dimanganese phosphide (Mn2P) (P-62m, no. 189), (10-10) surface, 20.8 Å thick film
functional: PBEsol
net magnetic moment: 1.19 μB per atom

aluminium nitride (AlN), (10-10) surface, 5.4 Å thick film
functional: PBEsol+D3(BJ)
electron affinity: 3.22 eV
measured: AlN (P63mc): electron affinity = 1.9 eV

β-gallium monosulfide (P6_3/mmc, no. 194), As at the S position, 1 in every 16 substituted
functional: optB88-vdW
remark: doubtful: the moment doesn't fit the electron count, so bands are partly filled on this k-mesh
net spin moment of the cell: 0.563 μB
largest spin moment on one atom: 0.124 μB

GeBi2Te4, neutral Bi-on-Ge antisite defect in a sheet, 28-atom simulation cell, biaxially strained in-plane by +1%
functional: PBEsol
height between the outermost atoms: 11.17 Å
mean outward shift of the defect site's first shell of neighbours: 0.252 Å
largest shift of a host atom: 0.252 Å

B20 PtGa(001), 5.0 Å thick film
functional: r²SCAN
remark: doubtful: it includes the strain energy of another functional's geometry
surface energy: 1.12 J/m²

body-centered tetragonal zinc monoxide(110), 13.7 Å thick film
functional: r²SCAN
surface energy: 1.13 J/m²

IrPdSi2(100) (Pmn2_1, no. 31), 5.2 Å thick film
functional: LDA
work function: 4.93 eV

ZnSiSb2(11-20) (P3m1, no. 156), 4.3 Å thick film
functional: LDA
ionization potential: 5.16 eV

In2BAlSb4 (Pm, no. 6)
functional: PBEsol
volume: 29.0 Å³ per atom

magnesium metagermanate (MgGeO3) (C2/m, no. 12), (100) surface, 12.4 Å thick film
functional: PBE
ionization potential: 7.88 eV

Bi3SbSeTe5, sheet
functional: PBEsol
theoretical widest gap near the Fermi level: 0.822 eV
theoretical gap between filled and empty levels: 0.822 eV

ZrTaN2 (C2/m, no. 12)
functional: PBEsol
lowest optical phonon at the zone centre (negative if imaginary): 125.5 cm⁻¹

3R-molybdenum sulfoselenide
functional: PBE+D3(BJ)
volume: 18.3 Å³ per atom

RuCo6 (C2/m, no. 12), Al at the Co position (next to 10 Co and 2 Ru), doped with 16.7% aluminum
functional: PBEsol
remark: doubtful
net spin moment of the cell: 5.613 μB

nickel(II) chromite (NiCr2O4) (Fd-3m, no. 227), neutral Cr-on-Ni antisite defect, 28-atom supercell, referenced to the pure elements
functional: PBEsol
formation energy: -0.58 eV

LiMgF3 (Cmcm)
functional: PBEsol
hole mass (harmonic mean over directions): 2.143 m_e
highest zone-centre vibration of the computed cell: 525.9 cm⁻¹